Formula & Symmetry & System & Method & Result \\
\hline
SnZn2Ba & R-3m, rhombohedral & - & SevenNet-0 (machine-learned potential) & bulk elastic modulus 36 GPa \\
Ba4CaSe5 & R-3m & +2.25% shear strain between [0001] and [1-100] & DFT (PBEsol) & total (electronic + ionic) dielectric constant 14 \\
Ba2SiF8 & C2/m, monoclinic & - & r2SCAN+D3(BJ) & computed band gap 7.2 eV \\
Hg3Se2Te & P3m1, trigonal & - & Stillinger-Weber (force field) & frequency of the lowest Γ-point optical mode (negative values denote imaginary frequencies) 34.70 cm-1 \\
In4Sr2BaO9 & R32, rhombohedral & - & DFT (r2SCAN) & total (electronic + ionic) dielectric constant 19 \\
Mg2Cd3Te5 & I-4m2 & +0.8% uniaxial strain along [100] & PET-OMat-S (machine-learned potential) & volume per atom 36 A^3/atom \\
Zr6GaGe & P-6m2 & - & vdW-DF-cx & E_form -0.4 eV per atom \\
Cu2LuO4 & I41/a, tetragonal & - & MACE-MPA-0 (machine-learned potential) & volume per atom 11 A^3/atom \\